F₃Lu (P3̄m1) was studied in HSE06@PBE, where its calculated minimum direct band gap equals 10.14 eV.